Calculated properties

| Crystal | Space group | Case | Method | Co site moment, m(Co) [Bohr magnetons] |
|---|---|---|---|---|
| Cu | Fm$\bar{3}$m, No. 225 | Co solute atom at the (111) surface, stepped (557) surface, no reconstruction, close-packed A steps separated by 12.4 Å terraces, one step-edge Cu replaced by Co every 7.6 Å along the edge | LDA on rescaled PBEsol geometries | 1.4 |